formula & space group & case & theory & result \\
\hline
Mg4HgS5 & I4/m & (130) surface & r²SCAN+rVV10 & surface energy 0.56 J/m² \\
CaIrIn4 & Pmma & - & DFT (r2SCAN) & bulk modulus 72 GPa \\
LiAg3Mg4Zn4Al4O16 & P1, No. 1 & - & the study of doping limits (r²SCAN, against HSE06's band edges) & n-type doping limit below the conduction-band bottom 1.06 eV; p-type doping limit above the valence-band top 1.07 eV; lower doping limit 1.06 eV \\
SrNiIn4 & Cmcm, No. 63 & - & DFT (r2SCAN) & formation energy -0.40 eV per atom \\
(11-20)-oriented Sc3Rh4Al surface & R-3m, No. 166 & - & DFT (r2SCAN) & surface energy 1.84 J/m² \\
Dy2Os2Sn & C2/c, No. 15 & - & DFT-PBEsol & bulk modulus 119 GPa \\
AgFeMo2O8 & C2/c & - & r²SCAN+U & largest atomic moment 4.01 μB; magnetisation 0.00 T; lead of parallel spins over the best other order -4 meV per magnetic atom \\
Li2VF6 & Pnma, No. 62 & - & hybrid DFT (HSE06) & computed band gap 3.44 eV \\
GaAl3N4 & Pmn21, No. 31 & C-on-N substitution (C(N)) & r²SCAN+rVV10, against HSE06's band edges & defect's acceptor level, above the valence-band top 1.80 eV; defect's deepest level, from the nearer band edge 1.80 eV; peak energy of the acceptor's emission 2.54 eV; defect's classical barrier to capture 2.46 eV \\
BiCu24As7S32 & P-42m, No. 111 & - & HSEsol & computed band gap 0.54 eV \\
CuZn2Si4BN8 & Pmn21, No. 31 & - & hybrid DFT (HSE06) & volume 9.4 Å³ per atom \\
Na2HgGeS4 & I-4, No. 82 & - & DFT (r2SCAN) & magnetic moment 0.00 μB per atom \\
Hf9PdZn3Pb & Amm2, No. 38 & - & r²SCAN+rVV10 & formation energy -0.25 eV per atom \\
Mg2Sn3O8 & P-1, No. 2 & - & DFT (r2SCAN) & formation energy -2.14 eV per atom \\
CsTh6Al7Ge2Si9 & P-6m2, No. 187 & - & BEEF-vdW & magnetic moment 0.00 μB per atom \\
K2ZnCoO4 & Pc & - & hybrid DFT (HSE06) & computed band gap 2.96 eV \\